Simulation summary

formula; space group; case; theory; remark; result
Zn_Al near the a-Al2O3/a-InGaZnO4 interface; -; 0.9 Å into the amorphous Al2O3 from interface 1, at a site bonded to 4 O; HSE; "one site in one model; a metastable level; the glass itself may hold the carrier; includes a wider rearrangement of the stack; not converged with the cell's size; this method missed its lab check; includes rebonding"; "vertical level above valence band of amorphous InGaZnO4 (charge 0 to -1) 3.00 eV; relaxation energy after the vertical transition (charge 0 to -1) 2.04 eV; mass-weighted displacement ΔQ between the charge states (0/-1) 11.4 amu^½ Å"
ordered Mg0.75Cd0.25Te; P-43m, #215; iridium incorporated on the cadmium sublattice, an ordered alloy; DD-RSH-CAM; "spin-orbit coupling matters here, and is left out; less sure for a partly filled d or f shell"; "transition level above valence band (+1/0) 0.69 eV; transition level below conduction band (+1/0) 2.67 eV; transition level above valence band (0/-1) 2.38 eV; transition level below conduction band (0/-1) 0.97 eV"
AlN(0001) at an F coverage of 3/4 relative to the outermost Al atoms; -; recoil ejection of F from the surface, kick along the outward normal to the F atom, which has 1 F-Al bond to the surface and is outermost, 1.00 nm² cell at 0 K, one trajectory after a recoil of 8.022 eV; r2SCAN molecular dynamics; the fragment may still share charge with the slab where its flight was stopped; "greatest force pulling the F back 3.80 eV/Å; rise of the F at the greatest force 0.54 Å; angle of its flight from the normal (as the F comes clear) 1 degrees; kinetic energy of its lateral motion (as the F comes clear) 0.00 eV; kinetic energy of the slab (as the F comes clear) 0.18 eV; largest displacement in the slab (as the F comes clear) 0.24 Å"
reaction SiH2Cl2* → SiHCl2* + H* on Si-terminated IrSi(011) (axes b < a < c) precovered with 10.2 F per nm²; -; 1.57 nm² cell; RPBE//rev-vdW-DF2; "the surface itself rearranges; the layer rearranges into a lower form than its reference; an adsorbed state may be short-lived; it may split as it lands; the layer has a lower arrangement that the search missed; counts from the reactant's rearranged layer; the search may have missed a lower arrangement of the layer; may include a further rebuilding of the surface; the reactant is unbound in this method, so this means little"; activation barrier from the adsorbed reactant 0.63 eV
HCOOH* → COOH* + H* step on the (0001) facet of Ru precovered with 1.3 COD per nm²; -; 1.59 nm² cell, cod: 1,5-cyclooctadiene; harmonic transition-state theory on RPBE//rev-vdW-DF2; -; "log10 of the forward rate constant in s⁻¹ (200 °C) 8.1; log10 of the forward rate constant in s⁻¹ (300 °C) 8.9; log10 of the forward rate constant in s⁻¹ (400 °C) 9.4; log10 of the backward rate constant in s⁻¹ (300 °C, per site at unit coverages) 1.9"
wurtzite Ga0.67Sc0.33N(0001) thin-film capacitor with its top and bottom Ta(110) electrodes shorted together; -; 8 cation planes thick, ordered alloy with zigzag chains of the rarer cation, bcc Ta strained to fit the film, single domain, at the interface that the polarization points away from; r2SCAN+rVV10; "not checked against measurements; the electrode is strained by up to 6.4%; an interface reacted"; "areal density of contacts from the film's Sc to the electrode's Ta 12.9 per nm²; shortest length of contacts from the film's Sc to the electrode's Ta 2.89 Å; mean length of contacts from the film's Sc to the electrode's Ta 3.19 Å"
amorphous 5:1:6 indium-gallium-zinc oxide; -; O atom (bonded to 3 In and 1 Zn at 2.00 to 2.21 Å), defect-free, quenched sample 5; r²SCAN; "such values missed their lab check; a learned potential made the glass"; "quadrupole coupling C_Q of ¹⁷O -2.53 MHz; field-gradient asymmetry η 0.32"
α-AlF3(01-12) at the hexacoordinated surface site; -; ligand transfer F* + NbCl5 → Cl* + NbFCl4, which hands Cl to a top Al atom (originally bonded to 6 F), 1.92 nm² cell; HSE06-D3(BJ)//r2SCAN+rVV10; not checked against measurements; "adsorption energy before reaction (negative if bound) -1.70 eV; reaction energy (from the separated reactants to the separated products) 0.11 eV; reaction energy (from the separated reactants to the adsorbed products, before desorption) -1.51 eV; desorption energy of the gaseous product 1.62 eV"
CaF2; Fm-3m; N migration by the interstitial mechanism, path: the lowest for long-range travel, charge -1; HSE; "a rival form or path lies close; not checked against measurements"; migration volume (positive if pressure raises the barrier) 6.4 Å³
β-Si3N4(0001) with 6.0 OH and 6.0 NH per nm²; -; etch step (*N)2(*NH)Si(OH) + HF(g) + NH3(g) → (*N)2(*NH)SiF + H2O(g) + NH3(g) (HF replacing OH, with NH3 as the proton's relay), 1.50 nm² cell; rev-vdW-DF2//r2SCAN+rVV10; "r2SCAN+rVV10 missed its lab check on barriers; a higher saddle may lie on the way; a lower path may exist; the saddle covers only a later part of the step; the surface is metastable, as it has a lower form"; transition-state energy (relative to the separated reactants) -0.07 eV
ordered Hf0.5Zr0.5O2; Cmmm, #65; tungsten incorporated on the zirconium sublattice, with the pure elements as reservoirs; HSE; "a hybrid suits this metal reservoir poorly; not checked against measurements"; formation energy with Fermi level at valence band top (charge -3) 20.66 eV
elemental silicon; -; tungsten substitutional, charge -1, 1 unpaired electron, no free-carrier scattering, 1e20 defects/cm³; HSE06 (partly with r2SCAN force constants) + T-matrix and Boltzmann transport; "the same calculation in r2SCAN missed its lab check on dopants that give free carriers; leaves out scattering by the defect's spin or reorientation; from a small supercell, whose images affect the defect strongly; the force constants are rough"; "mean phonon-defect scattering rate (1 THz) 1.3 ns⁻¹; mean phonon-defect scattering rate (1.5 THz) 12 ns⁻¹; mean phonon-defect scattering rate (2 THz) 220 ns⁻¹; mean phonon-defect scattering rate (3 THz) 110 ns⁻¹; mean phonon-defect scattering rate (4 THz) 150 ns⁻¹; mean phonon-defect scattering rate (6 THz) 110 ns⁻¹"